GdAl2 (Fd-3m); r2SCAN meta-GGA; cohesive energy 4.30 eV per atom
B19 TiPt; r2SCAN+rVV10; cohesive energy 6.51 eV per atom
Bi12SiO20 (I23); r2SCAN+rVV10; cohesive energy 4.33 eV per atom
ZnAl2O4 spinel (Fd-3m); r2SCAN meta-GGA; cohesive energy 5.75 eV per atom
europium palladium silicide EuPd2Si2 (I4/mmm); r2SCAN+rVV10; cohesive energy 5.05 eV per atom
intermetallic LaNi (Cmcm); r2SCAN meta-GGA; cohesive energy 4.56 eV per atom
orthorhombic BaI2 (Pnma), on the r2SCAN+rVV10 structure; RPA; cohesive energy 3.50 eV per atom; vs measured: cohesive energy = 237 kcal/mol
orthorhombic Ag2CrO4; r2SCAN+rVV10; cohesive energy 4.26 eV per atom
B1 LiF, geometry: r2SCAN; AFQMC; cohesive energy 4.45 eV per atom; vs measured: cohesive energy = 203.8 kcal/mol
AlB2-type ScB2; r2SCAN+rVV10; cohesive energy 6.53 eV per atom
CsCl-type TiNi; r2SCAN+rVV10; cohesive energy 5.24 eV per atom
crednerite CuMnO2; r2SCAN meta-GGA; cohesive energy 4.72 eV per atom